DFT results

When Na at an Ti site in a-Ti47N33O20 (mean over sites) is calculated with PBEsol on r2SCAN geometries (remark: not checked against measurements; a learned potential made the glass; sites were chosen for an easy hop of the host's atom), the binding energy to a neighbouring Ti vacancy (positive if they attract) is -0.22 eV, the barrier to hop into a neighbouring Ti vacancy is 0.30 eV and the activation energy of the vacancy hop relative to Ti's own (barrier difference less binding) is -0.51 eV.

When Ag on Ti's site in amorphous TiB2 (mean over sites) is calculated with PBEsol on r2SCAN geometries (remark: not checked against measurements; a learned potential made the glass; some hops differ from the host atom's; sites were chosen for an easy hop of the host's atom), the binding energy to a neighbouring Ti vacancy (positive if they attract) is 0.14 eV and the activation energy of the vacancy hop relative to Ti's own (barrier difference less binding) is -1.12 eV.

We ran DFT (r2SCAN) on Ag on Ti's site in amorphous Ru50Ti50 (mean over sites) (remark: not checked against measurements; a learned potential made the glass; only 1 site gave a value; sites were chosen for an easy hop of the host's atom) and found that its binding energy to a neighbouring Ti vacancy (positive if they attract) is 0.18 eV and its barrier to hop into a neighbouring Ti vacancy is 0.69 eV.